sodium barium gallium fluoride (NaBaGaF6) (space group P312, No. 149), Pb at the Na position, substitution level 1/6 / DFT (r2SCAN) / net spin moment of the cell 1 μB / largest spin moment on one atom 0.194 μB
HgZn3S3Se (space group P3m1, No. 156), Ag at the Hg position (next to 4 S), 25% Ag substitution / DFT (r2SCAN) (remark: doubtful) / net spin moment of the cell 0.491 μB / largest spin moment on one atom 0.201 μB
Na2SrO2 (space group P-3m1), neutral Na vacancy, 45-atom cell / DFT-PBEsol / net spin moment of the cell 1 μB / largest spin moment on one atom 0.106 μB
lithium strontium tantalum oxide (LiSr3TaO6) (space group R-3c, No. 167), Cd at the Li position, substitution level 1/4 / DFT (r2SCAN) / net spin moment of the cell 1 μB / largest spin moment on one atom 0.218 μB
SiC2N4 (space group Pn-3m, No. 224), Cu at the Si position, substitution level 1/4 / DFT (r2SCAN) / net spin moment of the cell 2.992 μB / largest spin moment on one atom 0.748 μB
Cd2ZnS2Te (space group P3m1), In substituting for Cd (site 4 of 4), 6.25% In / hybrid DFT (HSE06) (remark: doubtful: a missing or small moment may come from starting with too little spin, or none) / net spin moment of the cell 0.000 μB / largest spin moment on one atom 0.000 μB
titanium iron arsenide (Ti2Fe3As2) (space group R3m, No. 160), neutral Ti vacancy defect (11-fold site), 28 atoms/cell / DFT (r2SCAN) (remark: doubtful: the moment doesn't fit the electron count, so bands are partly filled on this k-mesh) / net spin moment of the cell 16.57 μB / largest spin moment on one atom 2.541 μB
naquite (FeSi), Cu at the Si position, substitution level 1/16 / r2SCAN+rVV10 (remark: doubtful: the moment doesn't fit the electron count, so bands are partly filled on this k-mesh) / net spin moment of the cell 20.47 μB / largest spin moment on one atom 2.161 μB
magnesium oxide (MgO2) (space group Pa-3, No. 205), Ag at the Mg position, substitution level 1/16 / DFT-PBEsol / net spin moment of the cell 1 μB / largest spin moment on one atom 0.378 μB
indium aluminum telluride (InAlTe3) (space group Cc, No. 9), Cd at the Al position, substitution level 1/6 / BLYP+D3(BJ) (remark: doubtful: the moment doesn't fit the electron count, so bands are partly filled on this k-mesh) / net spin moment of the cell 0.535 μB / largest spin moment on one atom 0.203 μB
rubidium cobalt nickel sulfide (Rb2Co2NiS4) (space group Fmmm, No. 69), neutral antisite Ni on the Co sublattice, 36 atoms/cell / DFT (r2SCAN) / net spin moment of the cell 7 μB / largest spin moment on one atom 1.062 μB
M-YTaO4 (space group C2/c), Sc substituting for Ta, 1 in 4 / mBJ / net spin moment of the cell 2 μB / largest spin moment on one atom 0.756 μB
Li8TeSe3O16 (space group P2, No. 3), neutral Li vacancy defect (site 3 of 5), 28 atoms/cell / DFT-PBEsol / net spin moment of the cell 1 μB
LiC2HO2 (space group P-1), As substituting for O (site 2 of 2), 1 in 16 / r2SCAN+D3(BJ) (remark: doubtful: the cell isn't fully relaxed) / net spin moment of the cell 1 μB / largest spin moment on one atom 0.245 μB
elpasolite Cs2NaBiF6, neutral H interstitial, 30 atoms/cell / DFT-PBEsol / net spin moment of the cell 1 μB / largest spin moment on one atom 0.280 μB
MgZn6Se5Te2 (space group R3m), Au substituting for Zn (site 2 of 6), 1 in 18 / r2SCAN+rVV10 (remark: doubtful: the moment doesn't fit the electron count, so bands are partly filled on this k-mesh) / net spin moment of the cell 0.556 μB / largest spin moment on one atom 0.078 μB
tin aluminum oxide (SnAl4O7) (space group Pmn2_1, No. 31), P at the O position (site 4 of 4), substitution level 1/28 / DFT (r2SCAN) / net spin moment of the cell 1 μB / largest spin moment on one atom 0.424 μB
potassium copper bismuth chloride (KCu2BiCl6) (space group P-1, No. 2), neutral Cu vacancy defect, 30 atoms/cell / DFT (r2SCAN) / net spin moment of the cell 1 μB / largest spin moment on one atom 0.195 μB
CsGaSe2 (space group C2/c), neutral Cs vacancy, 32-atom cell / PBEsol0 (remark: doubtful) / net spin moment of the cell 1 μB
Y2O2BrI (space group P4mm, No. 99), Se at the Br position, substitution level 1/4 / r2SCAN+rVV10 / net spin moment of the cell 1 μB
stannite-type Cu2CdSnTe4, Mn at the Cu position, 10% Mn substitution / DFT (r2SCAN) (remark: doubtful: the moment doesn't fit the electron count, so bands are partly filled on this k-mesh) / net spin moment of the cell 4.75 μB / largest spin moment on one atom 4.442 μB
Zn3GeTe2F6 (space group C2), neutral F interstitial, 36-atom cell / DFT-PBEsol / net spin moment of the cell 1 μB / largest spin moment on one atom 0.313 μB
Cu2ZnSnS4 (space group I-42m), V substituting for Cu, 1 in 8 / DFT (r2SCAN) (remark: doubtful: the moment doesn't fit the electron count, so bands are partly filled on this k-mesh) / net spin moment of the cell 3.308 μB / largest spin moment on one atom 2.345 μB
magnesium telluride (MgTe) (space group R-3m, No. 166), Bi at the Mg position, substitution level 1/14 / rVV10 / net spin moment of the cell 1 μB / largest spin moment on one atom 0.356 μB